* B20 NiSi in P213, (001) surface, 8.9 Å film: vdW-DF2 work function φ 4.73 eV [experiment: NiSi (Pnma): work function 4.7 eV]
* rock-salt NbC in Fm-3m, (001) surface, 11.2 Å film: GGA-PBE work function φ 3.71 eV [experiment: NbC (Fm-3m): work function 3.8 eV]